DFT results

According to r2SCAN+rVV10, Fm-3m YSb(100) on F-43m InP(110) (remark: this method failed a lab check: work of separation) has a work of separation of 0.60 J/m².
At the r2SCAN+rVV10 level, gold(111) (Fm-3m) grown on SrCaSn(001) (Pnma) (remark: this method failed a lab check: work of separation) shows a work of separation of 1.82 J/m².
At the r2SCAN+rVV10 level, cobalt monosilicide (111) (P213) grown on CaO2H2(0001) (P-3m1) (remark: this method failed a lab check: work of separation) shows a work of separation of 0.60 J/m².
At the r2SCAN+rVV10 level, indium(110) (I4/mmm) grown on dinickel germanide (100) (Pnma) shows a work of separation of 2.05 J/m², a shortest distance across of 2.59 Å and a contact potential of -0.82 eV.
According to r2SCAN+rVV10, scandium oxide (100) (Ia-3) grown on barium hexafluorosilicate (10-10) (R-3m) has a work of separation of 0.95 J/m², a shortest distance across of 2.14 Å and an interface dipole of -0.58 eV.
According to r2SCAN+rVV10, silver sulfate (011) (Fddd) grown on thorium dioxide (110) (Fm-3m) has a work of separation of 1.51 J/m², a shortest distance across of 2.20 Å and an interface dipole of 2.06 eV.
At the r2SCAN+rVV10 level, P-3m1 SrMg2Sb2(10-11) on Pna21 BeSiN2(100) shows a work of separation of 1.30 J/m², a shortest distance across of 1.99 Å and an interface dipole of -1.19 eV.
According to r2SCAN+rVV10, Ba(110) on Ta-ended Ta2B(001) (CuAl2 structure) has a work of separation of 1.94 J/m², a work of adhesion (at most twice the metal's surface energy) of 0.80 J/m², a contact angle of 0 degrees and a spacing of 3.14 Å.
At the r2SCAN+rVV10 level, Fm-3m PbTe(100) on P42/mnm GeO2(100) shows a work of separation of 0.43 J/m², a shortest distance across of 2.75 Å and an interface dipole of -0.79 eV.
According to r2SCAN+rVV10, strontium zirconate (110) (Pm-3m) grown on gallium arsenide (110) (F-43m) has a work of separation of 1.36 J/m², a shortest distance across of 1.89 Å and an interface dipole of -0.98 eV.
At the r2SCAN+rVV10 level, yttrium scandate (110) (Pnma) grown on tungsten disulfide (0001) (P63/mmc) shows a work of separation of 0.39 J/m², a shortest distance across of 2.99 Å and an interface dipole of -0.16 eV.
At the r2SCAN+rVV10 level, Cmcm Sr3Sn2O7(100) on P3121 Te(10-10) shows a work of separation of 0.42 J/m², a shortest distance across of 2.23 Å and an interface dipole of -1.55 eV.